According to r²SCAN+rVV10, the (10-1) facet of K$_{2}$CoIrS$_{4}$ (potassium cobalt iridium sulfide) (P2/m, monoclinic) (without spin polarization) has a surface energy of 0.64 J/m2.
At the VASP (PBEsol with hybrid band edges) level, BAs, doped with 10^18.8 cm⁻³ Si, grown at 1400 °C with anion share 0.5 shows a log10 of the holes per cm³ of 18.80, an acceptor level of 0.0461 eV, a log10 of the compensating charge per cm³ of 15.5, a log10 of the solubility per cm³ of 19.94 and a supersaturation of -0.687 eV.
According to DFT (r2SCAN), La6WO12 (R-3) has a density of 6.59 g/cm³, an energy above competing phases of -14 meV/atom and a cohesive energy of 6.96 eV/atom.
At the Quantum ESPRESSO (PBE, charged gate) level, Br|Ge1Si1|CH3 at −1% strain with 23.5×10¹² electrons per cm² shows a Stark shift of the gap of 67 meV, a gate voltage of 1.60 V and a capacitance-equivalent thickness of 1.40 nm.